DFT results

crystal, symmetry, case, method, remark, result
NbC, Fm-3m, "In migration by the vacancy mechanism, on C's site, paired with a vacancy of C", optB86b-vdW on r²SCAN geometries, not checked against measurements, "E_b(solute–vacancy), with E_b > 0 for attraction -0.06 eV"
amorphous InGaZnO_x (In/Ga/Zn molar ratio 3/1/1), -, "In atom (neighbours O at 2.13, 2.13, 2.20, 2.30 and 2.40 Å; H at 1.86 Å; nearest metal Ga at 2.93 Å; 1.86 Å from the defect) at an O vacancy with one H 2.8 Å away (charge -1; as H on metal; the missing O was bonded to 3 In; the metals nearest to the vacant site are In at 1.6 Å, In at 1.8 Å, In at 2.3 Å, In at 3.2 Å and Ga at 3.6 Å)", HSE06 ΔSCF on r²SCAN geometries, "not checked against measurements; a learned potential made the glass; it may ionize in a larger cell; metals trap two of the electrons, and in HSE06 such forms are almost never as stable as charge +1; without the cell's charged background, about 0.2 eV higher per unit of positive charge", core-electron binding energy shift ΔCEBE of In 3d from the In mean in the defect-free film 0.08 eV
alpha-aluminum oxide, -, "(La_Al–C_O) defect complex, charge -1, spin 1/2, about C1 symmetry, nucleus: O with 3 Al at 1.80 to 1.93 Å and 1 La at 2.19 Å, 4.26 Å from the atom with the most spin", r²SCAN on HSE06 geometries, -, ¹⁷O C_Q 3.52 MHz; local spin population from Voronoi analysis 0.015 electrons
"diamond(100)-(2×1), with one H on each dimer atom, after adsorbing 2.0 HCl per nm²", -, 1.01 nm² cell, rev-vdW-DF2//r²SCAN+rVV10, "a rebuilt layer, which a real surface needn't reach; r2SCAN+rVV10 missed its lab check on level shifts", "vacuum level offset between the modified and unmodified surfaces (modified minus unmodified), referenced to the bulk-like region of the slab 0.67 eV"
the reaction Rh(CH2CHCH2)(CO)2* → Rh(CH2CHCH)(CO)2* + H* on Rh(211) precovered with 7.5 O per nm², -, 1.07 nm² cell, r²SCAN+rVV10//rev-vdW-DF2, "the same calculation in rev-vdW-DF2 missed its lab check on clean surfaces' barriers; the layer rearranges into a higher form than its reference, and a lower one may exist; the slab's lower magnetic state isn't used", activation barrier relative to the adsorbed reactant 0.61 eV; TS energy vs. gas-phase reactant -2.39 eV
amorphous GaZnO_x (Ga/Zn = 2/1), -, "Ga atom (bonded to 4 O; to 5 O without the defect; 3.90 Å from the defect) at interstitial H (charge -1; as H on metal; nearest metals Ga at 1.6 Å, Zn at 2.1 Å, Ga at 2.3 Å, Ga at 2.9 Å and Ga at 3.1 Å)", HSE06 on r²SCAN geometries, such values missed their lab check; a learned potential made the glass; usually not the lowest form at this charge; includes a lasting rearrangement of the glass, ⁷¹Ga C_Q 10.5 MHz
trisilylamine adsorbed on bare hexagonal La2O3(0001), -, "coverage 0.83 per nm², intact", r²SCAN+rVV10, not checked against measurements, "energy of adsorption, negative when adsorption is favorable -1.39 eV"
"fluorinated monoclinic ZrO2(001), with 7.5 bridging F per nm², after replacing 5.6 O per nm² by 2 F each", -, "reaction O(surface) + 2 HF(g) → 2 F(surface) + H2O(g), 1.07 nm² cell", (RPA+rSE)@PBEsol//r²SCAN+rVV10, not checked against measurements; rSE may overbind here, average reaction energy from zero to this coverage -1.63 eV
α-AlF₃(011̄2) + 1 AlF₃, -, "reaction Al* + 3 F* + PEt3(g) → AlF3(PEt3)(g) at the added Al atom (originally bonded to 5 F), 1.92 nm² cell", ωB97M-V//r²SCAN+rVV10, not checked against measurements, energy change of the overall reaction per etched atom 1.67 eV
amorphous InGaZnO₄ with 6.9 OH/nm², -, "band of the O-H stretch of OH bonded to Ga (one mode per cell) at the reacting site before the step O-ZrCl3* + H2O → O-ZrCl2(OH)* + HCl (earlier: ZrCl4 binds at O-H and loses Cl as HCl), 1.2 nm² cell", rev-vdW-DF2, "such values missed their lab check in r2SCAN+rVV10; one small patch, and a learned potential made the glass; other bonds also changed, which the equation doesn't show", harmonic frequency 3665 cm^-1
AlBrI on the Al-terminated (110) surface of D0₂₃ ZrAl₃, -, -, r²SCAN+rVV10//rev-vdW-DF2, the same calculation in rev-vdW-DF2 missed its lab check, "ΔE_form (ref. Al(s), HBr(g), HI(g), H₂(g)) -3.69 eV"
HfO₂/SiO₂ on a (001)-oriented silicon substrate, -, Si atom (bonded to 4 O at 1.58 to 1.85 Å; 3.1 Å from the defect's centre; 2.2 Å into the amorphous SiO2 from the Si/SiO2 interface at the channel's lower face) at an O vacancy (charge +2; 2.6 Å into the amorphous SiO2 from the SiO2/HfO2 interface nearest the channel's lower face) in a stack, HSE06 ΔSCF, atoms' shifts narrowly missed their lab check; one small model of the interface; includes a wider rearrangement of the stack; atoms move off their sites; the frozen core made Si's shifts 12% too large in test molecules; includes this model's interface dipole; not converged with the cell's size, Si 2p binding energy minus its mean over interior atoms of the silicon without the defect 4.59 eV